Computed values

Q: What does HSE06-D3(BJ)//r2SCAN+rVV10 give for the reaction Zr-O-H* + HfCl4 → Zr-O-HfCl3* + HCl (next cycle's ligand exchange; following O-H* + ZrCl4 → O-ZrCl3* + HCl and then O-ZrCl3* + H2O → O-ZrCl2(OH)* + HCl and then O-ZrCl2(OH)* + H2O → O-ZrCl(OH)2* + HCl and then O-ZrCl(OH)2* + H2O → O-Zr(OH)3* + HCl; the grafted Zr is bonded to one O and one OH of the surface) on α-cristobalite SiO₂(101) with 4.9 Q3 silanols (single Si-OH) per nm² (surface cell area 1.63 nm²) (remark: r2SCAN+rVV10 missed its lab check on barriers; a lower path may exist)?
A: The activation barrier (from the adsorbed state) is 1.29 eV, the transition-state energy (relative to the separated reactants) is -0.81 eV, the reverse barrier (from the adsorbed products) is 0.04 eV and the overall barrier (largest rise from any state to a later one, desorption included) is 1.37 eV.